Simulation summary

Formula & System & Functional & Remark & Result \\
\hline
surface reaction Co(CH$_3$NC(CH$_3$)NCH$_2$)(ads) → Co(ads) + CH$_3$NC(CH$_3$)NCH$_2$(ads) on CoAl(110), Al/Co-terminated & - & RPBE//rev-vdW-DF2 & the program warned about an electronic state & transition-state energy relative to the adsorbed reactant 0.91 eV \\
vitreous Na$_2$Si$_2$O$_5$ & reaction Si-O + H2O → Si-OH + H-O of one molecule with one Si-O bond, at a representative 1.63 Å Si–O bond, with the attacked Si coordinated by 4 O, and the leaving O by 2 Si and 1 Na at 117° and 122° to that bond & r2SCAN on r2SCAN+rVV10 geometries & not checked against measurements; a learned potential made the glass; other bonds change too; the search is unsure in glasses with a metal & initial-state energy (molecule next to the bond) referenced to the free gas and the bare glass -0.78 eV \\
isolated neutral H–Ba diatomic system & lowest state found, E$_{int}$/V$_{nn}$, with V$_{nn}$ the nuclear repulsion energy & scalar-relativistic r2SCAN & not checked against measurements & screening function Φ(R = 1.2 Å) 0.00895; screening function Φ(R = 1.3 Å) 0.00556; screening function Φ(R = 1.4 Å) 0.00282; screening function Φ(R = 1.5 Å) 0.000585; screening function Φ(R = 1.6 Å) -0.00126; screening function Φ(R = 1.8 Å) -0.00401 \\
fluorinated monoclinic HfO2(-111), with 18.3 F per nm² & Hf atom (bonded to 4 N, and to 2 F of the surface) of intact adsorbed Hf(NMe2)4, coverage 0.76 per nm² & r2SCAN ΔSCF on r2SCAN+rVV10 geometries & not checked against measurements; the surface is metastable, as it has a lower form; a bond of the surface opens; less sure for a transition metal in a compound & XPS chemical shift of Hf 4f7/2 with respect to Hf bonded to 4 N in TDMAHf vapor 2.89 eV; initial-state part of the Hf 4f7/2 shift (relative to Hf bonded to 4 N in gaseous Hf(NMe2)4) 3.74 eV; final-state (screening) part of the Hf 4f7/2 shift (relative to Hf bonded to 4 N in gaseous Hf(NMe2)4) -0.85 eV \\